DFT results

r2SCAN meta-GGA gives an O vacancy with added F near the interface of monoclinic HfO2(001) on amorphous SiO2 (0.7 Å into the monoclinic HfO2 from interface 1) (remark: one site in one model; a metastable level in HSE06; its rebonding leaves an atom further out short of a bond; the same calculation in HSE06 missed its lab check) a transition level above valence band of monoclinic HfO2 (+1/0) of 4.13 eV and a transition level above valence band of monoclinic HfO2 (0/-1) of 3.85 eV.